Computed values

a single Ga adatom on bare anatase TiO2(101) / r2SCAN+rVV10 / distance to the nearest O atom (at its lowest site): 2.14 Å / height above the clean surface's outermost atom (at its lowest site): 1.06 Å / Bader charge (at its lowest site): 0.79 e / magnitude of its Hirshfeld spin moment (at its lowest site): 0.00 μB
single Ir adatom on a bare wurtzite ZnO (101̄0) slab / r2SCAN+rVV10 (remark: the adatom is metastable, as it's lower once it enters or rearranges the surface) / distance to the nearest O atom (at its lowest site): 1.91 Å / height above the clean surface's outermost atom (at its lowest site): 0.93 Å / Bader charge (at its lowest site): 0.05 e / magnitude of its Hirshfeld spin moment (at its lowest site): 0.80 μB
a single H adatom on bare monoclinic ZrO2(-111) / r2SCAN+rVV10 (remark: may depend on the cell and k-mesh) / distance to the nearest O atom (at its lowest site): 0.96 Å / height above the clean surface's outermost atom (at its lowest site): 0.71 Å / Bader charge (at its lowest site): 0.58 e / magnitude of its Hirshfeld spin moment (at its lowest site): 0.00 μB
one Na adatom on O/TiN(111) (θ_O = 1 ML, O on the sites of the next N layer) / r2SCAN+rVV10 (remark: an idealized termination) / distance to the nearest O atom (at the easiest hop's saddle): 2.26 Å / height above the clean surface's outermost atom (at the easiest hop's saddle): 1.77 Å / Bader charge (at the easiest hop's saddle): 0.93 e / magnitude of its Hirshfeld spin moment (at the easiest hop's saddle): 0.00 μB